First-principles data

r2SCAN predicts that an O atom (bonded to 4 In; 3.11 Å from the defect) at interstitial H (charge +1; as a hydroxyl; nearest metals In at 2.4 Å, In at 2.6 Å, In at 2.6 Å, In at 2.8 Å and In at 2.9 Å) in amorphous In-Ga-O with In:Ga = 3:1 (remark: not checked against measurements; a learned potential made the glass; without the cell's charged background, about 0.2 eV higher per unit of positive charge; with the core hole its sign may differ) has an initial-state O 1s binding-energy shift (relative to its element's mean in the defect-free film) of 0.50 eV and an initial-state O 1s binding-energy shift (relative to the same atom without the defect) of 0.04 eV. r2SCAN predicts that an O atom (bonded to 3 In and 1 Ga; 3.12 Å from the defect) at interstitial H (charge -1; as H on metal; nearest metals In at 1.8 Å, In at 1.9 Å, In at 2.9 Å, In at 3.0 Å and Ga at 3.7 Å) in amorphous In-Ga-O with In:Ga = 2:1 (remark: not checked against measurements; a learned potential made the glass; usually not the lowest form at this charge; without the cell's charged background, about 0.2 eV higher per unit of positive charge; with the core hole its sign may differ) has an initial-state O 1s binding-energy shift (relative to its element's mean in the defect-free film) of 0.51 eV and an initial-state O 1s binding-energy shift (relative to the same atom without the defect) of 0.12 eV. r2SCAN gives an O atom (of a hydroxyl; neighbours In at 2.21 Å (which has 5 O), In at 2.25 Å (6 O), In at 2.45 Å (6 O); H at 0.975 Å; 0.98 Å from the defect) at interstitial H (charge +1; as a hydroxyl; nearest metals In at 2.6 Å, In at 2.6 Å, In at 2.6 Å, In at 2.7 Å and Zn at 2.8 Å) in amorphous In-Zn-O with In:Zn = 2:1 (remark: not checked against measurements; a learned potential made the glass; includes a lasting rearrangement of the glass; without the cell's charged background, about 0.2 eV higher per unit of positive charge; with the core hole its sign may differ) an initial-state O 1s binding-energy shift (relative to its element's mean in the defect-free film) of 1.09 eV and an initial-state O 1s binding-energy shift (relative to the same atom without the defect) of 1.29 eV. r2SCAN gives an O atom (bonded to 2 In and 1 Ga; 2.67 Å from the defect) at interstitial H (charge -1; as a hydroxyl; nearest metals Ga at 2.5 Å, In at 2.6 Å, In at 2.7 Å, In at 3.0 Å and In at 3.2 Å) in amorphous In-Ga-Zn oxide (In:Ga:Zn = 2:3:1) (remark: not checked against measurements; a learned potential made the glass; it may ionize in a larger cell; metals trap two of the electrons, and in HSE06 such forms are almost never as stable as charge +1; without the cell's charged background, about 0.2 eV higher per unit of positive charge; with the core hole its sign may differ) an initial-state O 1s binding-energy shift (relative to its element's mean in the defect-free film) of -0.82 eV and an initial-state O 1s binding-energy shift (relative to the same atom without the defect) of -0.09 eV.